Computed values

## diffusion of the interstitial N along the (211) twin boundary in C11b WSi2
GGA-PBEsol results
remark: not checked against measurements
defect segregation energy, E_seg, from the WSi2 bulk to the boundary (negative for attraction): -1.78 eV